## LiInS2 (P3m1)
r²SCAN results
formation energy: -1.1 eV/atom

## Zr₃Ga (P6₃/mmc)
HSE06 results
formation energy: -0.3 eV/atom

## Sc₂Hf₂O₅Se₂ (I4/mmm)
r²SCAN results
formation energy: -3.1 eV/atom

## KRbAl₂O₄ (I4̄)
LDA results
remark: doubtful: it includes the strain energy of another functional's geometry
formation energy: -2.9 eV/atom

## Ga₄AlSb₃As₂ (Imm2)
HSE06 results
formation energy: -0.3 eV/atom

## Fr₂ZnTe₂ (Ibam)
PET-MAD-S 1.6 (machine-learned potential) results
formation energy: -1.0 eV/atom

## InGa2B2P5 (R3m)
PBEsol results
formation energy: -0.1 eV/atom

## AlSiP (R3m)
SevenNet-0 (machine-learned potential) results
formation energy: -0.4 eV/atom